DFT results

Formula, Symmetry, Case, Method, ΔEf [eV]
Mg12RhIn3, No. 123, "neutral interstitial hydrogen atom (H_i), supercell size: 32 atoms, reference: pure elements", DFT-r2SCAN, 0.03